Computed values

Within PBEsol, cesium hydrosulfide in I4/m is found to have a static ε$_{r}$ of 9.0.
Within r2SCAN, Ag$_{2}$ZnSiSe$_{4}$ in Pc is found to have a static ε$_{r}$ of 9.6.
cubic perovskite rubidium magnesium chloride was studied in r2SCAN+D4, where its static ε$_{r}$ equals 8.2.
InGaAlP$_{3}$ in Cc was studied in r2SCAN, where its static ε$_{r}$ equals 11.2.
Within r2SCAN, cesium hexachloroantimonate in R$\bar{3}$ is found to have a static ε$_{r}$ of 5.7.
Within PBEsol, oxide argyrodite Li$_{6}$PO$_{5}$Br (on the lattice of Li6PO5Cl) is found to have a static ε$_{r}$ of 9.5.
beryllium peroxide in Pa$\bar{3}$ was studied in PBEsol, where its static ε$_{r}$ equals 13.2.
Within r2SCAN, CdZn$_{7}$Se$_{2}$Te$_{6}$ in Pmm2 (+0.8% biaxial strain in the (010) plane) is found to have a static ε$_{r}$ of 10.7.
As measured, unstrained MgTe (β, wurtzite, P63mc) has a static permittivity of 6.1. NiAs-type magnesium telluride in P6$_{3}$/mmc (+3% biaxial strain in the (11-20) plane, other dimensions held) was studied in PBEsol, where its static ε$_{r}$ equals 24.3.
Within PBEsol, Na$_{3}$ScP$_{2}$O$_{8}$ in C2/m is found to have a static ε$_{r}$ of 14.0.
PbZn3Se2Te2 in Amm2 was studied in r2SCAN, where its static ε$_{r}$ equals 16.6.
Within GAM, Rb$_{2}$AuI in R$\bar{3}$m is found to have a static ε$_{r}$ of 5.7.